First-principles data

compound	system	theory	remark	result
O-vacancy defect near the interface of an amorphous Al2O3 film on amorphous SiO2	site in the amorphous Al2O3 film, 2.6 Å off interface 1, CN = 3 (Al)	DFT-HSE06	one site in one model; a nearby site is lower; a lower state of another sort isn't counted; not converged with the cell's size; a lower structure may be missing; this method missed its lab check	effective correlation energy U (charge +1) 1.05 eV
N on O's site in amorphous In-Ga oxide (In:Ga = 1:1)	at an O site originally bonded to Ga at 2.02 Å, In at 2.09 Å, In at 2.17 Å, In at 2.33 Å	DFT-HSE06	a learned potential made the glass; not checked against measurements, and a related check on crystals missed; a single hole may be bound too weakly; one site in one model	effective correlation energy U -0.54 eV
N on O's site in amorphous InGaZnO4	at an O site originally bonded to Ga at 1.84 Å, Ga at 1.88 Å, Zn at 2.03 Å	HSE06 (relaxed in HSE06)	a learned potential made the glass; not checked against measurements, and a related check on crystals missed; one site in one model	effective correlation energy U -0.09 eV
O-vacancy defect near the interface of an amorphous Al2O3 film on amorphous InGa3Zn2O8	d = 2.4 Å from interface 1 into a-InGa3Zn2O8, first shell 2 Ga / 2 Zn	DFT-HSE06	one site in one model; includes a wider rearrangement of the stack; not converged with the cell's size; a lower structure may be missing; this method missed its lab check	effective correlation energy U (charge +1) -0.53 eV
V_O near the a-HfO2/1L-WSe2 interface	site in the amorphous HfO2 film, 2.0 Å off interface 2, CN = 3 (Hf)	HSE06+D3(BJ)	one site in one model; the defect moves or rebonds away from this site; a lower structure may be missing; this method missed its lab check	effective correlation energy U (charge +1) -2.11 eV
an N vacancy near the interface of Si4O5N2 on Si(001)	0.1 Å into the amorphous Si4O5N2 from interface 2, at a site bonded to 3 Si	DFT-HSE06	one site in one model; the defect moves or rebonds away from this site; includes a wider rearrangement of the stack; this method missed its lab check	effective correlation energy U (charge 0) -0.34 eV
amorphous indium zinc oxide (In:Zn = 2:1) with self-trapped holes forming a peroxide defect of charge +2	residing within a few Å of oxygen at the upper edge of the valence band, initially 1.90, 1.91, 1.98 and 2.11 Å from its bonded zinc atoms	HSE06 (relaxed in HSE06)	a learned potential made the glass; not checked against measurements, and a related check on crystals missed; one site in one model	effective correlation energy U -1.33 eV
interstitial O near the interface of amorphous Al2O3 on amorphous InGaZnO4	1.5 Å into the amorphous InGaZnO4 from interface 1, bonded to 1 O at charge +2, bonded to 1 Al + 1 Ga at charge -2	TASK	one site in one model; includes a wider rearrangement of the stack; the defect moves or rebonds away from this site; not converged with the cell's size; its depth differs with its charge; the same calculation in HSE06 missed its lab check	effective correlation energy U (charge -1) -2.38 eV
a-InGaZnO (In:Ga:Zn = 3:1:1) with one O atom replaced by N	fourfold-coordinated O site, originally 1.86 Å from Ga, 2.06 Å from Zn, 2.34 and 2.48 Å from two In	HSE06 (relaxed in HSE06)	a learned potential made the glass; not checked against measurements, and a related check on crystals missed; one site in one model	effective correlation energy U -0.52 eV
an O vacancy near the interface of amorphous HfO2 on amorphous Al2O3	4.2 Å into the amorphous Al2O3 from interface 2, at a site bonded to 3 Al	DFT-HSE06	one site in one model; a nearby site is lower; a lower state of another sort isn't counted; a lower structure may be missing; this method missed its lab check	effective correlation energy U (charge +1) -1.21 eV
C dangling bond (backed by three Si, a C adatom on the hollow site) near the interface of SiO2 on the polar faces of 4H-SiC (model 4)	0.4 Å inside the amorphous SiO2 layer from interface 1, which it forms with the Si face ((0001)) of 4H-SiC	TASK	one site in one model; the same calculation in HSE06 missed its lab check	effective correlation energy U (charge 0) 1.87 eV
an O vacancy near the interface of amorphous Al2O3 on amorphous In3GaZn2O8	1.4 Å into the amorphous Al2O3 from interface 2, at a site bonded to 3 Al	TASK	one site in one model; a nearby site is lower; a lower state of another sort isn't counted; includes a wider rearrangement of the stack; not converged with the cell's size; a lower structure may be missing; the same calculation in HSE06 missed its lab check	effective correlation energy U (charge +1) -0.15 eV
Si DB backed by three Si atoms near the Si(001)/Si2N2O interface	depth in Si = 1.0 Å, relative to interface 2	TASK	one site in one model; the same calculation in HSE06 failed its lab check	effective correlation energy U (charge 0) 1.10 eV
near-interface Si vacancy in SiO2/Si0.75Ge0.25(001) with the Si0.75Ge0.25 strained to match Si	d_int = 8.9 Å in Si0.75Ge0.25 (interface #2), 1NN shell: 1 Ge, 3 Si	DFT-HSE06	one site in one model; a nearby site is lower; a lower state of another sort isn't counted; not converged with the cell's size; this method missed its lab check	effective correlation energy U (charge 0) 0.59 eV; effective correlation energy U (charge -1) 0.12 eV
SiO2/Si(110) interface	Si dangling bond (backed by three Si, a centre of the Pb family) near the interface, depth in Si = 0.8 Å, relative to interface 2	TASK	one site in one model; the same calculation in HSE06 failed its lab check	effective correlation energy U (charge 0) 1.10 eV
O_i in a-Ga-Zn-O (Ga:Zn = 1:5)	at a site where it rests at charge 0 as a peroxide ion, with O bonded to Ga at 1.93 Å, Zn at 2.03 Å, Zn at 2.18 Å, and O bonded to Zn at 2.07 Å, Ga at 2.25 Å	HISS	a learned potential made the glass; not checked against measurements, and a related check on crystals missed; a single hole may be bound too weakly; one site in one model	effective correlation energy U -0.21 eV
substitutional N on the O site in amorphous In-Zn-O (In:Zn = 5:1)	at an O site originally bonded to Zn at 2.04 Å, In at 2.27 Å, In at 2.32 Å, In at 2.43 Å, In at 2.53 Å	DD-PBE0	a learned potential made the glass; not checked against measurements, and a related check on crystals missed; a single hole may be bound too weakly; one site in one model	effective correlation energy U -0.25 eV
an interstitial O2 molecule in amorphous In-Ga-Zn oxide (In:Ga:Zn = 1:1:2)	mean over sites beside voids	HISS	a learned potential made the glass; not checked against measurements, and a related check on crystals missed	effective correlation energy U 0.06 eV
interstitial H in the near-interface region of the Al2O3/Al0.25Ga0.75N(0001) system	Ga-face (0001) Al0.25Ga0.75N/amorphous Al2O3 interface 1, 1.2 Å on the a-Al2O3 side, bonded to 1 O in charge state +1, to 1 Al in charge state -1	DFT-HSE06	one site in one model; the H stays a proton, with its electrons on the stack's own atoms; its depth differs with its charge; this method missed its lab check	effective correlation energy U (charge 0) -1.04 eV
intact O2 molecule in the interstitial space of amorphous In–Ga–Zn oxide (In/Ga/Zn = 10/1/1)	void-adjacent site, q = 0 geometry: triplet O2, d(O–In) = 2.64 Å, no metal bond on the second O	DD-PBE0	a learned potential made the glass; not checked against measurements, and a related check on crystals missed; one site in one model; includes a lasting rearrangement of the glass	effective correlation energy U -0.09 eV
an interstitial O2 molecule in amorphous Ga2O3	at a site beside a void where it rests at charge 0 as a triplet O2 molecule, with O bonded to no metal, and O bonded to no metal	DFT-HSE06	a learned potential made the glass; not checked against measurements, and a related check on crystals missed; one site in one model	effective correlation energy U -0.53 eV
O vacancy in the interfacial region of orthorhombic Hf0.5Zr0.5O2(100) on amorphous SiO2	d = 1.8 Å from interface 2 into the orthorhombic Hf0.5Zr0.5O2 layer, nearest neighbours 1 Hf, 2 Zr	DFT-HSE06	one site in one model; this method missed its lab check	effective correlation energy U (charge 0) 0.99 eV; effective correlation energy U (charge -1) -0.10 eV
interstitial H near the interface of amorphous HfO2 on amorphous In3GaZn2O8	0.6 Å into the amorphous HfO2 from interface 1, bonded to 1 O at charge +1, bonded to 2 Hf + 1 Zn at charge -1	HISS	one site in one model; the same calculation in HSE06 missed its lab check	effective correlation energy U (charge 0) -3.58 eV
O at an interstitial site in amorphous In-Ga-Zn oxide (In:Ga:Zn = 2:3:1 at. ratio)	at a site where it rests at charge 0 as a peroxide ion, with O bonded to Ga at 1.95 Å, In at 2.11 Å, and O bonded to Ga at 2.09 Å, In at 2.17 Å, In at 2.27 Å	DD-PBE0	a learned potential made the glass; not checked against measurements, and a related check on crystals missed; a single hole may be bound too weakly; one site in one model; a lower form of another sort isn't counted	effective correlation energy U -1.30 eV